{"compound": "Fe2TeS6", "space_group": "P42/mnm", "method": "optB88-vdW", "density of electronic states g(E) within roughly 0.4 eV on either side of the Fermi level [states/eV per atom]": 0.688, "spin polarisation of the electronic states near the Fermi level [%]": -16.91, "largest atomic spin magnetic moment [Bohr magnetons]": 1.841}
{"compound": "monoclinic Ti₄In₂Sn₅Ge", "space_group": "#8", "method": "DFT-HSE06", "density of electronic states g(E) within roughly 0.4 eV on either side of the Fermi level [states/eV per atom]": 0.340}